Computed values

compound  symmetry  case  method  remark  result
low-cristobalite SiO2(101) with 4.9 single silanol groups per square nanometre  -  reaction O-SiH2Me* + O3 → O-SiHMe(OOOH)* (oxidant's insertion; following O-H* + SiH3Me → O-SiH2Me* + H2; the grafted Si is bonded to one O of the surface), slab model with a 1.63 nm² lateral cell  r2SCAN+rVV10  -  Bader charge of the reacting Si atom at the transition state 2.89 e; Bader charge of the reacting H atom at the transition state -0.34 e
amorphous In-Ga-Zn oxide (In:Ga:Zn = 1:3:6)  -  Zn atom (bonded to 4 O at 1.89 to 2.06 Å), defect-free, quenched sample 5  r2SCAN meta-GGA  such values missed their lab check; a learned potential made the glass  C_Q (e²qQ/h) of ⁶⁷Zn 24.9 MHz; quadrupole asymmetry parameter η 0.52
tetragonal Al2SbAs  P-4m2  Ge atom occupying an As lattice site, ordered alloy  r2SCAN+rVV10 with HSE06 band edges  spin-orbit coupling matters here, and is left out; may be too deep; only probably shallow; this method missed its lab check  (−1/0) defect level above the top of the valence band 0.12 eV; (−1/0) defect level below the bottom of the conduction band 1.22 eV
MoO2Cl2 on the (110) surface of molybdenum precovered with 10.7 CO species per nm²  -  slab area 1.12 × 10⁻¹⁴ cm² per cell  r2SCAN+rVV10//rev-vdW-DF2  the same calculation in rev-vdW-DF2 missed its lab check on clean surfaces; it may split as it lands  binding energy to the surface (negative if bound) -1.94 eV; change in adsorbate binding energy from the clean surface (positive = weakened, negative = strengthened) 3.63 eV
the gas-phase abstraction Ru(EtCp)(dmpd) + F → Ru(cyclo[C(CHCH3)CHCHCHCH])(dmpd) + HF  -  dmpd: 2,4-dimethylpentadienyl  transition-state theory with Eckart tunneling on r2SCAN-D4//ωB97X-D3(BJ)  not checked against measurements; in ωB97M-V at 300 °C it's limited by collisions, so only an upper bound; overstated, as the saddle lies below the reactants  base-10 logarithm of the limiting high-pressure rate constant k∞ in cm³ molecule⁻¹ s⁻¹ at 100 °C -9.3; base-10 logarithm of the limiting high-pressure rate constant k∞ in cm³ molecule⁻¹ s⁻¹ at 200 °C -9.2; base-10 logarithm of the limiting high-pressure rate constant k∞ in cm³ molecule⁻¹ s⁻¹ at 300 °C -9.2; base-10 logarithm of the limiting high-pressure rate constant k∞ in cm³ molecule⁻¹ s⁻¹ at 400 °C -9.2
SiH3SiH2SiH2 adsorbed on Si-terminated Mo3Si(110) precovered with 14.8 F per nm²  -  1.35 nm² cell  r2SCAN+rVV10//rev-vdW-DF2  the same calculation in rev-vdW-DF2 missed its lab check on clean surfaces; the surface itself rearranges; the layer rearranges into a lower form than its reference; an adsorbate has partly split; the layer has a lower arrangement that the search missed; may include a further rebuilding of the surface  change in adsorbate binding energy from the clean surface (positive = weakened, negative = strengthened) 1.59 eV
elementary step NHN* + * → NH* + N* on Pt(111)  -  -  rev-vdW-DF2  this method missed its lab check  energy barrier for the surface reaction from the adsorbed initial state 1.82 eV
bimolecular gas-phase exchange ScBr3 + In(CH3)3 → Sc(CH3)Br2 + In(CH3)2Br  -  -  ωB97X-D3(BJ)  -  length of the reacting Sc–Br bond in the first reactant 2.41 Å; Mayer's bond order for the reacting scandium-bromine bond in the first-listed reactant 1.12; Hirshfeld charge of Sc in the first reactant 0.59 e; length of the reacting In–C bond in the second reactant 2.15 Å; In-C Mayer BO (reacting bond, reactant 2) 1.03; Hirshfeld charge on In in the second reactant 0.60 e
Ru(CO)5/RuAl(110) with mixed Al/Ru termination  -  -  optB88-vdW//rev-vdW-DF2  the same calculation in rev-vdW-DF2 missed its lab check on binding energies; a pose with a barely broken bond is lower; some starts fell apart, so it may be short-lived  ΔG of adsorption at 200 °C and a pressure of 10 Pa, harmonic adsorbate model -2.55 eV; ΔG of adsorption at 300 °C and a pressure of 10 Pa, harmonic adsorbate model -2.23 eV; ΔG of adsorption at 400 °C and a pressure of 10 Pa, harmonic adsorbate model -1.93 eV
β-Si3N4(0001) slab with 6.0 F and 6.0 NH per nm² on its surface  -  F atom (bonded to Hf; one of 4 alike) of intact adsorbed HfF4, coverage = 0.67/nm2  HSE06 ΔSCF on r2SCAN+rVV10 geometries  not checked against measurements  F 1s BE shift (reference: F attached to Hf in HfF4 vapor) -1.61 eV
a 5-atom Pd cluster on Rh(111)  -  lowest flat-lying form  DFT (PBEsol)  -  minimum Pd–Pd distance within the cluster 2.67 Å; shortest distance to a surface Rh atom 2.59 Å; Q_Bader of the cluster -0.26 e; Hirshfeld-partitioned net spin moment on the supported cluster 0.0 μB; metal–support adhesion energy of the whole cluster, with the free cluster held in its adsorbed shape (positive if bound) 12.19 eV
rutile GeO2  P42/mnm  Pt on Ge's site, charge +1, spin 1/2, about D2h symmetry, nucleus: O with 1 Pt at 1.91 Å and 2 Ge at 1.92 Å, 1.91 Å from the atom with the most spin, mean of 2 alike  DD-PBE0 on HSE06 geometries  the sign means little, as η is near 1  ¹⁷O quadrupole coupling constant 5.89 MHz